Computed values

r²SCAN+rVV10 predicts that a C atom (in C3H9HfO3; bonded to 3 H and O; one of 3 alike) of the adsorbed product of the step Si-H* + Hf(OMe)4 → Si-Hf(OMe)3* + MeOH on H–Si(100)(2×1) with one Si–H bond per dimer atom (coverage 0.85 per nm²) (remark: the product may have lower forms) has a bond length C-H of 1.09 Å, a bond length C-O of 1.40 Å and a height above the adsorbate-free surface's top heavy atom of 3.8 Å.

r²SCAN+rVV10 predicts that a C atom (in CH3; bonded to 3 H, and to Si of the surface; one of 2 alike) of reacted InMe3 (split into CH3In (on Ge) and 2 × CH3 (on Si)) on dimerized (100) surface of Si0.5Ge0.5 with (2×1) periodicity and one hydrogen atom adsorbed on each dimer atom (coverage 0.82 per nm²) (remark: one random arrangement of the alloy; other products may be lower) has a bond length C-H of 1.09 Å, a bond length C-Si (to the surface) of 1.90 Å and a height above the adsorbate-free surface's top heavy atom of 1.8 Å.

r²SCAN+rVV10 predicts that a C atom (bonded to 3 H and C) of intact adsorbed BuNH2 on SiO2 (amorphous, dried, strained and exposed Si, free OH: 1.4/nm²) (coverage 0.69 per nm²) (remark: one small patch, and a learned potential made the glass; the surface is metastable, as it has a lower form) has a bond length C-H of 1.09 Å, a bond length C-C of 1.52 Å and a height above the adsorbate-free surface's top heavy atom of 0.1 Å.

r²SCAN+rVV10 predicts that a C atom (in C6H16NSi; bonded to 3 H and C; one of 4 alike) of reacted SiH3(NiPr2) (split into C6H16NSi (on Al and O) and H (on Al)) on clean α-Al2O3(0001) (coverage 0.73 per nm²) (remark: other products may be lower) has a bond length C-H of 1.09 Å, a bond length C-C of 1.52 Å and a height above the adsorbate-free surface's top heavy atom of 2.8 Å.

r²SCAN+rVV10 predicts that a C atom (in C4H4S; bonded to H and C, and to 3 Mo of the surface) of reacted thiophene (rearranged) on bare Mo(110) (coverage 0.89 per nm²) (remark: other products may be lower) has a bond length C-H of 1.15 Å, a bond length C-C of 1.44 Å, a shortest bond length C-Mo (to the surface) of 2.19 Å, a longest bond length C-Mo (to the surface) of 2.27 Å and a height above the adsorbate-free surface's top heavy atom of 1.5 Å.

r²SCAN+rVV10 predicts that a C atom (bonded to 3 H and O) of intact adsorbed MeOH on bare monoclinic HfO2(-111) (coverage 0.76 per nm²) has a bond length C-H of 1.09 Å, a bond length C-O of 1.43 Å and a height above the adsorbate-free surface's top heavy atom of 1.8 Å.

r²SCAN+rVV10 predicts that a C atom (bonded to 3 H and C; one of 3 alike) of intact adsorbed tBuCOOH on bare Cu(111) slab (coverage 1.14 per nm²) has a bond length C-H of 1.09 Å, a bond length C-C of 1.54 Å and a height above the adsorbate-free surface's top heavy atom of 3.8 Å.

r²SCAN+rVV10 gives a C atom (bonded to H, C and N, and to Ir of the surface; one of 2 alike) of intact adsorbed pyrrole on bare Ir(111) slab (coverage 0.98 per nm²) a bond length C-H of 1.08 Å, a bond length C-C of 1.43 Å, a bond length C-N of 1.47 Å, a bond length C-Ir (to the surface) of 2.11 Å and a height above the adsorbate-free surface's top heavy atom of 2.1 Å.

r²SCAN+rVV10 gives a C atom (bonded to 3 H and Si; one of 3 alike) of intact adsorbed SiMe3(OMe) on bare NiAl(110) (coverage 1.08 per nm²) a bond length C-H of 1.09 Å, a bond length C-Si of 1.85 Å and a height above the adsorbate-free surface's top heavy atom of 3.7 Å.

r²SCAN+rVV10 gives a C atom (bonded to H and 2 C; one of 5 alike) of intact adsorbed PhSH on Ru(0001), with a quarter layer of O in hcp hollows (2×2) (coverage 0.99 per nm²) (remark: at best metastable, as a reacted form is lower) a bond length C-H of 1.08 Å, a bond length C-C of 1.39 Å and a height above the adsorbate-free surface's top heavy atom of 3.0 Å.

PBEsol at r²SCAN's lattice gives a C–H defect pair (C_Si–H_i) in beta-Si3N4 (space group No. 176) (charge -1, Cs symmetry) (remark: the defect has a further local mode, which wasn't calculated) a bond length C-H (at the defect) of 1.107 Å.

r²SCAN+rVV10 gives a C atom (bonded to 3 H and C; one of 2 alike) of intact adsorbed iPrOH on hydroxyl-covered monoclinic ZrO2(-111) with a bridging OH density of 4.5 × 10¹⁴ cm⁻² (coverage 0.75 per nm²) (remark: a bond of the surface opens) a bond length C-H of 1.09 Å, a bond length C-C of 1.52 Å and a height above the adsorbate-free surface's top heavy atom of 2.1 Å.

r²SCAN+rVV10 predicts that a C atom (bonded to 2 H and 2 C; C-C 1.50 to 1.52 Å) of gaseous butanal (isolated molecule) has a bond length C-H of 1.10 Å.

r²SCAN+rVV10 predicts that a C atom (in C7H10Pt; bonded to 3 H and C) of reacted Pt(MeCp)Me3 (split into C7H10Pt (on Co) and 2 × CH3 (on Co)) on bare Co(0001) slab (coverage 1.19 per nm²) (remark: other products may be lower) has a bond length C-H of 1.09 Å, a bond length C-C of 1.50 Å and a height above the adsorbate-free surface's top heavy atom of 5.1 Å.

r²SCAN+rVV10 predicts that a C atom (in CH3; bonded to 3 H, and to Ge of the surface) of reacted GaMe3 (split into C2H6Ga (on Ge) and CH3 (on Ge)) on clean Ge(100)-p(2×2) with buckled dimers (coverage 0.78 per nm²) (remark: other products may be lower) has a bond length C-H of 1.09 Å, a bond length C-Ge (to the surface) of 1.97 Å and a height above the adsorbate-free surface's top heavy atom of 1.4 Å.